Simulation summary

GGA-PBEsol run on ordered Ge0.25Si0.75O2 (P321), P321-type order, 50% pairs of dissimilar atoms finished: energy relative to the P3 order = 0.045 meV/atom